DFT results

Q: What does r2SCAN+rVV10 on rescaled r2SCAN geometries give for hydrogen trapped by the vanadium vacancy in vanadium carbide VC (Fm-3m, No. 225) (remark: not checked against measurements; run without spin, though r2SCAN would give the crystal moments; the lone vacancy reconstructs, with host C displaced off the lattice sites)?
A: The log10 of the vacancies per host atom needed to trap half of the H (100 °C) is -30.0, the log10 of the vacancies per host atom needed to trap half of the H (400 °C) is -16.5 and the log10 of the vacancies per host atom needed to trap half of the H (800 °C) is -10.3.

Task: estimate the RPBE on rescaled r2SCAN geometries result for H trapped at a vacancy of Ti in TiSi2 (Fddd) (remark: not checked against measurements).
Answer: log10 of the vacancies per host atom needed to trap half of the H (100 °C) -4.4, log10 of the vacancies per host atom needed to trap half of the H (400 °C) -2.6 and log10 of the vacancies per host atom needed to trap half of the H (800 °C) -1.8

Q: What does RPBE on rescaled r2SCAN geometries give for the V_Os–H complex in Os-Al compound OsAl (Pm-3m, No. 221) (remark: not checked against measurements)?
A: The log10 of the vacancies per host atom needed to trap half of the H (100 °C) is -11.3, the log10 of the vacancies per host atom needed to trap half of the H (400 °C) is -6.4 and the log10 of the vacancies per host atom needed to trap half of the H (800 °C) is -4.1.

Q: What does PBEsol on rescaled r2SCAN geometries give for the V_Si–H complex in molybdenum silicide Mo3Si (Pm-3n, No. 223) (remark: not checked against measurements)?
A: The log10 of the vacancies per host atom needed to trap half of the H (100 °C) is -20.9, the log10 of the vacancies per host atom needed to trap half of the H (400 °C) is -11.9 and the log10 of the vacancies per host atom needed to trap half of the H (800 °C) is -7.7.

Task: estimate the PBEsol on rescaled r2SCAN geometries result for the V_N–H complex in niobium nitride NbN (P-6m2, No. 187) (remark: not checked against measurements).
Answer: log10 of the vacancies per host atom needed to trap half of the H (100 °C) -11.9, log10 of the vacancies per host atom needed to trap half of the H (400 °C) -6.9 and log10 of the vacancies per host atom needed to trap half of the H (800 °C) -4.7